Simulation summary

At the DFT-PBEsol level, Co6TaTi in P4/mmm (-2% uniaxial strain along [100]) shows a c-axis lattice parameter of 7.149 Å, a crystallographic density Dx of 10.82 g cm⁻³, an average nearest-neighbor distance of 2.481 Å, a shortest Co–X distance (X in the first shell) of 2.474 Å, a longest Co bond length in the first coordination shell of 2.554 Å and an average transverse strain of 0.715 %.
According to DFT-r2SCAN, In2NP in P3m1 (+1.6% biaxial strain in the (10-10) plane) has a c-axis lattice parameter of 6.479 Å, a crystallographic density Dx of 5.495 g cm⁻³, an average nearest-neighbor distance of 2.283 Å, a shortest N–X distance (X in the first shell) of 2.187 Å, a longest N bond length in the first coordination shell of 2.315 Å and an εzz (z normal to the (10-10) plane) of -1.439 %.